PBEsol+DMFT run on NiSn2 [I4/mcm] finished: largest lasting moment of a d shell in the paramagnet = 0.039 μB, largest instantaneous moment of a d shell = 0.949 μB, mass enhancement of the quasiparticles = 1.152